Computed values

PBE run on Sr2YCo13B2 (space group P6/mmm) finished: largest spin moment on one atom = 1.740 μB
LDA run on TiCrO3 (space group R3c) finished: largest spin moment on one atom = 2.174 μB